Computed values

| crystal | case | theory | remark | result |
|---|---|---|---|---|
| polar orthorhombic (Pca21) HfO2 with La on 12.5% of the cation sites and compensating vacancies on 3.12% of the O sites, with the dopants clustered on neighbouring sites | stress-free, Hf28La4O62 cell | r2SCAN+rVV10 | not checked against measurements; the polar phase is strongly distorted | a 5.248 Å; cell parameter b 5.114 Å; unit-cell dimension along the c axis 5.166 Å |
| low-density amorphous structure of InGaZnO4 at 4.75 grams per cubic centimetre | O atom (bonded to 2 In, 1 Ga and 1 Zn at 1.99 to 2.30 Å), defect-free, melt-quenched sample 1 | LAK on r2SCAN geometries | such values missed their lab check; a learned potential made the glass | ¹⁷O NMR quadrupolar coupling parameter C_Q 2.61 MHz |
| a single Mo adatom on W(110) | - | DFT (PBEsol) | the same calculation in r2SCAN+rVV10 missed its lab check on barriers | minimum activation energy for surface diffusion by hopping 0.813 eV |
| extra indium atom in organosilicate glass (SiCOH) in which every Si bears one methyl group | charge state 0, ground-state site in each structural model, averaged over models | DD-PBE0 on r2SCAN geometries | not checked against measurements; the glass is a bond-switching model | solution energy referenced to the isolated In atom 0.08 eV |
| Ir in place of one Cu atom in the top plane of the Cu(111) surface | - | RPBE on rescaled rev-vdW-DF2 geometries | the same calculation in rev-vdW-DF2 missed its lab check on pure metals | substitutional energy of Ir at the Cu site (μ_Ir and μ_Cu from the pure solids) 0.49 eV; energy of the impurity at this site relative to the same kind of site 4.1 Å deep (negative means more stable here) 0.30 eV |
| a-HfO2 with OH coverage of 6.7 nm⁻² | N atom (in C8H25HfN4; bonded to 2 C and Hf, and to Hf of the surface) of reacted Hf(NMe2)4 (turned into C8H25HfN4 (with H from the slab, on Hf and O)), at a coverage of 0.84/nm² | HSE06 ΔSCF on r2SCAN+rVV10 geometries | not checked against measurements; one small patch, and a learned potential made the glass; other products may be lower | N 1s BE shift from N attached to 2 C and one Hf in TDMAHf vapor -0.46 eV |
| Si_ad on Si-terminated Ta2Si(211) (CuAl2 type) | outermost atoms shifted to the lowest-energy configuration found without enlarging the as-cut cell | RPBE | the same calculation in r2SCAN missed its lab check on pure metals' adatoms; a lower path may exist; this form of the face wouldn't be stable in equilibrium | diffusion barrier E_m perpendicular to [-111] 1.63 eV |
| short-circuited V/BaTiO3/V heterostructure (tetragonal P4mm film, all layers (001)-oriented) | 16 cation planes thick, ending in TiO2 below and BaO above, bcc V strained to fit the film, abrupt single-domain model, polarized away from the top interface, planes counted from the interface that the polarization points away from | r2SCAN+rVV10 | not checked against measurements; the electrode is strained by up to 5.9% | LDOS at E_F (cation plane 7) 0.0030 per eV per cation; LDOS at E_F (cation plane 8) 0.19 per eV per cation; LDOS at E_F (cation plane 9) 0.0023 per eV per cation; LDOS at E_F (cation plane 10) 0.17 per eV per cation; LDOS at E_F (cation plane 11) 0.0024 per eV per cation; LDOS at E_F (cation plane 12) 0.21 per eV per cation |